(2×1)-reconstructed Si(001) with all other surface sites left bare, band of the Si-Si stretch of Si bonded to two Si (mixed with the motion of the slab's own bonds; one mode per cell) at the reacting site after the step SiH2* → Si* + H2(g) (bridging the two atoms of one dimer (Si and Si)), 2.4 nm² cell by DFT-PBEsol (remark: not checked against measurements; the product may have lower forms) => IR intensity per cell with the field normal to the surface 0.1 km/mol
amorphous SiO₂ with 4.1 OH/nm², band of the Si-O stretch of OH bonded to Si (mixed with the motion of the slab's own bonds; the lower in wavenumber of 2 such; one mode per cell) at the reacting site before the step O-SiHCl2* + H2O → O-SiHCl(OH)* + HCl (earlier: SiHCl3 binds at O-H and loses Cl as HCl), 1.5 nm² cell by rev-vdW-DF2 (remark: not checked against measurements; one small patch, and a learned potential made the glass) => IR intensity per cell with the field normal to the surface 19 km/mol